CoNi3Si8 (cobalt nickel silicide) (space group Pmmm), neutral vacancy on the Si sublattice (next to 2 Co, 2 Ni and 6 Si), 24-atom host supercell
functional: GGA-PBEsol
density of states within about 0.4 eV of the Fermi level: 0.268 states/eV per atom

Co3AlFe2 (space group P-3m1)
functional: GGA-PBEsol
density of states within about 0.4 eV of the Fermi level: 0.527 states/eV per atom
spin polarisation near the Fermi level: -22.69 %
largest spin moment on one atom: 2.726 μB
energy of mixing from CoFe and CoAl in the Pm-3m structure: -11.11 meV/atom

ordered W0.375Mo0.625N (space group Pm), neutral vacancy on the Mo sublattice (site 4 of 5), 32-atom host supercell
functional: r2SCAN+rVV10
density of states within about 0.4 eV of the Fermi level: 0.336 states/eV per atom

Heusler TiRu2Al (space group Fm-3m), neutral Ru vacancy, 32-atom cell
functional: DFT-LDA
remark: doubtful
density of states within about 0.4 eV of the Fermi level: 0.695 states/eV per atom

CuIrO3 (space group R-3c)
functional: r²SCAN
density of states within about 0.4 eV of the Fermi level: 0.753 states/eV per atom

intermetallic CuAg3 (space group Pm-3m)
functional: r²SCAN
density of states within about 0.4 eV of the Fermi level: 0.287 states/eV per atom
shear modulus (Hill average): 40.14 GPa
Young's modulus (Hill average): 107.8 GPa
energy of mixing from Ag and Cu in the Fm-3m structure: 90.46 meV/atom
Poisson's ratio (Hill average): 0.343
longitudinal speed of sound in a polycrystal: 4.079 km/s

intermetallic MgYTl (space group P-62m), Al dopant on a Mg site, 11.1% Al doping
functional: r²SCAN
remark: doubtful
density of states within about 0.4 eV of the Fermi level: 0.316 states/eV per atom

Ir3Al (space group Pm-3m)
functional: rev-vdW-DF2
density of states within about 0.4 eV of the Fermi level: 0.931 states/eV per atom

C5Nb2Si3 (space group Imm2), B dopant on a C site (site 3 of 3), 20% B doping
functional: GGA-PBEsol
density of states within about 0.4 eV of the Fermi level: 0.349 states/eV per atom

Ti3O5 (space group Cmcm)
functional: DFT-LDA
density of states within about 0.4 eV of the Fermi level: 0.623 states/eV per atom

NiAs-type scandium monotelluride, with +1% equibiaxial strain applied parallel to (0001)
functional: GGA-PBE
density of states within about 0.4 eV of the Fermi level: 0.745 states/eV per atom

intermetallic NbMo2 (space group P-3m1)
functional: GGA-PBEsol
density of states within about 0.4 eV of the Fermi level: 0.564 states/eV per atom

Ge2Nb4SiSn3 (space group Imm2)
functional: SCAN
density of states within about 0.4 eV of the Fermi level: 0.578 states/eV per atom

MoS2Te2V (space group P3m1), neutral vacancy on the vanadium sublattice, 24-atom host supercell
functional: r²SCAN
density of states within about 0.4 eV of the Fermi level: 0.266 states/eV per atom
spin polarisation near the Fermi level: 28.06 %
net spin moment of the cell: 1.566 μB
largest spin moment on one atom: 0.625 μB

Ru3IrO8 (space group C2/m)
functional: GGA-PBE
remark: doubtful: the average over energy may be far from the value at the Fermi level itself, and can even change the other way
density of states within about 0.4 eV of the Fermi level: 0.579 states/eV per atom

TiV3Pd4Si4 (space group Pm)
functional: DFT-LDA
density of states within about 0.4 eV of the Fermi level: 0.790 states/eV per atom
largest spin moment on one atom: 0.006 μB

Co2Cu (space group P-3m1), Fe substituting for Co (site 1 of 4), 12.5% Fe
functional: DFT-LDA
density of states within about 0.4 eV of the Fermi level: 0.967 states/eV per atom
spin polarisation near the Fermi level: -39.36 %
net spin moment of the cell: 12.93 μB
largest spin moment on one atom: 2.210 μB

Li15Si4 (lithium silicide) (space group I-43d), neutral vacancy on the Si sublattice, 38-atom host supercell
functional: GGA-PBEsol
density of states within about 0.4 eV of the Fermi level: 0.196 states/eV per atom

Al3N2As (space group Imm2), neutral As-on-Al antisite (4-fold site), 30-atom cell
functional: GGA-PBE
density of states within about 0.4 eV of the Fermi level: 0.111 states/eV per atom

CoNiSi4 (cobalt nickel silicide) (space group R-3m)
functional: DFT-LDA
density of states within about 0.4 eV of the Fermi level: 0.211 states/eV per atom

Hf2TiIrSi4 (hafnium titanium iridium silicide) (space group Pm), Zr dopant on a Hf site (site 1 of 2), 25% Zr doping
functional: LDA (VWN)
density of states within about 0.4 eV of the Fermi level: 0.486 states/eV per atom

ordered Si1.5Ge0.5C (space group I-4m2), Al dopant on a Si site (next to 4 C), 1 out of 15
functional: GGA-PBE
density of states within about 0.4 eV of the Fermi level: 0.182 states/eV per atom

hcp osmium, with +1.5% equibiaxial strain applied parallel to (0001)
functional: r²SCAN
density of states within about 0.4 eV of the Fermi level: 0.586 states/eV per atom

Ge2SiSn3 (space group Imm2), As dopant on a Ge site (next to 2 Ge and 2 Sn), 10% As doping
functional: GGA-PBEsol
density of states within about 0.4 eV of the Fermi level: 0.160 states/eV per atom